formula & space group & system & method & remark & result \\
\hline
Cu3Sn2Pb & R32 & - & r2SCAN+rVV10 & - & volume 19.0 Å³/atom \\
ZnSiAs$_2$ & R3m & - & MS-PBEl & - & volume 22.0 Å³/atom \\
SrMg$_2$TeO$_6$ & R-3 & - & HSE & - & energy of formation -2.15 eV/atom \\
SrMg$_4$Sc & F-43m & - & PET-OMat-S (machine-learned potential) & - & longitudinal speed of sound in a polycrystal 4.692 km/s; transverse speed of sound in a polycrystal 2.454 km/s; elastic Debye temperature 272.3 K \\
Ag$_2$CdSiTe$_4$ & I-42m & - & GGA-PBEsol & doubtful: the gap is so narrow that the bands may be inverted & mean electron mass 0.04 m_e \\
CdMgSSe & R3m & - & mBEEF & doubtful: it includes the strain energy of another functional's geometry & energy of formation -1.12 eV/atom \\
GaMoO$_4$F & P4/nmm & 4 GPa & HSE & - & calculated smallest direct gap 4.789 eV \\
NbTiMo$_2$ & Imm2 & - & GGA-PBEsol & - & density of states within about 0.2 eV of the Fermi level 0.861 states/eV per atom; mean Fermi velocity 4.319 10⁵ m/s; shear modulus (Hill average) 72.26 GPa; Young's modulus (Hill average) 194.1 GPa; Drude plasma energy (mean over directions) 6.109 eV; resistivity times mean free path, ρλ (mean over directions) 7.603 10⁻¹⁶ Ω m² \\